{"compound": "V₆MnIn", "space_group": "Pm3̄, no. 200", "system": "neutral vanadium-on-Mn antisite, 32 atoms/cell", "method": "HSE06", "density of states within about 0.4 eV of the Fermi level [states/eV per atom]": 0.746}
{"compound": "BaCa₆Mg₂", "space_group": "P4/mmm, no. 123", "method": "optPBE-vdW", "density of states within about 0.4 eV of the Fermi level [states/eV per atom]": 1.245}
{"compound": "LaYIrGa", "space_group": "Amm2, no. 38", "method": "BLYP", "calculated band gap [eV]": 0.00}
{"compound": "Ti5Ni3", "space_group": "P4/mmm", "system": "(110) surface, 6.3 Å film", "method": "PBEsol", "surface energy [J/m2]": 2.09}
{"compound": "MnPdP", "space_group": "P4/nmm, no. 129", "method": "HSE06", "calculated band gap [eV]": 0.00}
{"compound": "Zn₄SSe₂Te(112̄0)", "space_group": "R3m, no. 160", "system": "6.0 Å thick", "method": "rev-vdW-DF2", "calculated smallest direct gap [eV]": 1.788}
{"compound": "KNa2CrO4", "space_group": "I-42m", "system": "Ba substituting for K, 1 in 4", "method": "r2SCAN", "lattice constant a [Å]": 5.750, "lattice constant c [Å]": 7.188, "mean distance from the doped site to its 8 nearest neighbours [Å]": 2.788, "change in volume per atom [%]": 0.921}
{"compound": "MnPt₇Si₂(100)", "space_group": "I4/mmm, no. 139", "system": "5.9 Å thick", "method": "HSE12s", "remark": "not the ground state", "net moment [μB/atom]": 0.51}
{"compound": "Fe₈Au", "space_group": "C2/m, no. 12", "method": "PBEsol", "net moment [μB/atom]": 2.22}
{"compound": "CuC₄N₂H₄Cl₂", "space_group": "C2/m, no. 12", "system": "2D sheet, 2L", "method": "HISS", "mean electron mass [m_e]": 4.27}
{"compound": "In₂AlAs₃", "space_group": "P3̄m1, no. 164", "method": "r2SCAN", "density of states within about 0.2 eV of the Fermi level [states/eV per atom]": 0.455}
{"compound": "Y₈CP₃S₄", "space_group": "R3̄m, no. 166", "system": "neutral missing Y atom (v_Y) (next to 3 P and 3 S), 32 atoms/cell", "method": "r2SCAN", "density of states within about 0.4 eV of the Fermi level [states/eV per atom]": 0.184}
{"compound": "Ba₂SrMgSi₂", "space_group": "Pmc2₁, no. 26", "method": "r2SCAN", "density [g/cm³]": 3.837, "mean distance to the nearest neighbour [Å]": 3.141, "lattice constant a [Å]": 4.979, "lattice constant b [Å]": 9.226, "lattice constant c [Å]": 8.343, "mean distance from Sr to its 4 nearest neighbours [Å]": 3.166}
{"compound": "HfZr₂Ti₂N₅", "space_group": "Immm, no. 71", "system": "neutral Ti-on-Zr antisite (Ti_Zr), 50 atoms/cell", "method": "HSE06", "density of states within about 0.4 eV of the Fermi level [states/eV per atom]": 0.337}
{"compound": "delta′-NbN", "space_group": "P6₃/mmc, no. 194", "system": "substitutional Ba on the Nb site (Ba_Nb), substitution level 1/24", "method": "r2SCAN", "density of states within about 0.4 eV of the Fermi level [states/eV per atom]": 0.238}
{"compound": "Ni₂InSnBi₂", "space_group": "P4₂/mcm, no. 132", "method": "LDA", "density of states within about 0.4 eV of the Fermi level [states/eV per atom]": 0.520}
{"compound": "Ca₂MgAu₃Al₄", "space_group": "P4̄m2, no. 115", "method": "HISS", "density of states within about 0.4 eV of the Fermi level [states/eV per atom]": 0.406}
{"compound": "Ir5CoAl4", "space_group": "P4/mmm", "system": "(110) surface, 4.2 Å film", "method": "HISS", "net moment [μB/atom]": 0.22}
{"compound": "In₄S₃Se₃", "space_group": "Pm, no. 6", "method": "r²SCAN+D3(BJ)", "mean spacing of the layers [Å]": 13.56}
{"compound": "Ir2Rh9Pt", "space_group": "P4/mmm", "system": "neutral H interstitial, 48-atom cell, from the pure elements", "method": "r²SCAN+SOC", "remark": "doubtful: it includes the strain energy of another functional's geometry", "defect formation energy [eV]": 0.30}
{"compound": "SnGe₃(001)", "space_group": "Cmcm, no. 63", "system": "H-capped slab of thickness 4.2 Å", "method": "vdW-DF3-opt1", "remark": "doubtful: it includes the strain energy of another functional's geometry", "surface energy relative to the bulk and H2 molecules [J/m²]": 0.423}
{"compound": "Hf5Mn4Fe", "space_group": "P4/mmm", "method": "PBEsol", "elastic constant C13 [GPa]": 102.1, "elastic constant C33 [GPa]": 305.6, "elastic constant C44 [GPa]": 57.24, "largest spin moment on one atom [μB]": 0.933, "Poisson's ratio (Hill average)": 0.314, "longitudinal speed of sound in a polycrystal [km/s]": 4.574}
{"compound": "Ba₄SbTe₂Br(100)", "space_group": "I4/mmm, no. 139", "system": "10.3 Å thick", "method": "HISS", "calculated band gap [eV]": 1.37}
{"compound": "Y2FeAl4Ga2", "space_group": "I4/mmm", "method": "HSE06", "remark": "doubtful", "energy of mixing from Y2FeGa6 and Y2FeAl6 in the Fm-3m structure [meV/atom]": -0.953}
{"compound": "NbAsO₅(100)", "space_group": "P4/n, no. 85", "system": "13.2 Å thick", "method": "PET-OMat-S (machine-learned potential)", "surface energy [J/m2]": 0.90}
{"compound": "Cd₄Sn₅GeO₁₆", "space_group": "P1̄, no. 2", "system": "neutral missing O atom (v_O) (site 4 of 8), 52 atoms/cell", "method": "PBEsol", "remark": "doubtful: the cell isn't fully relaxed", "calculated widest gap near the Fermi level [eV]": 0.894, "calculated gap between filled and empty levels [eV]": 0.894}
{"compound": "Mg2Pd5Al", "space_group": "Pbam", "method": "HSE06", "calculated band gap [eV]": 0.00}
{"compound": "Pd₈Cu₃", "space_group": "C2/m, no. 12", "method": "MEAM (force field)", "lowest optical phonon at the zone centre (negative if imaginary) [cm⁻¹]": 58.01}
{"compound": "Mg2ZnSi", "space_group": "Amm2", "system": "(010) surface, 9.7 Å film", "method": "r2SCAN", "remark": "doubtful", "density of states within about 0.2 eV of the Fermi level [states/eV per atom]": 0.315}
{"compound": "YPdAl5", "space_group": "P4/mmm", "system": "neutral H interstitial, 28-atom cell, from the pure elements", "method": "SCAN+rVV10", "remark": "doubtful: it includes the strain energy of another functional's geometry", "defect formation energy [eV]": 0.05}
{"compound": "Ba₃SrTaNbO₉", "space_group": "P3m1, no. 156", "method": "OFR2", "mean electron mass [m_e]": 0.97}
{"compound": "In₃Ga₂PSb₄", "space_group": "R3m, no. 160", "system": "substitutional Bi on the Sb site (Bi_Sb) (site 2 of 4), substitution level 1/16", "method": "r²SCAN+SOC", "density of states within about 0.4 eV of the Fermi level [states/eV per atom]": 0.075}